LDA predicts that ordered Sb2S1.5Te1.5 (Cm) has an electronic density of states near the Fermi level (within about 0.4 eV) of 0.304 states/eV per atom. PBE gives Si_Al (site 7 of 7) in WAl4 (P1) (1/24 substitution) (remark: doubtful) an electronic density of states near the Fermi level (within about 0.4 eV) of 0.241 states/eV per atom.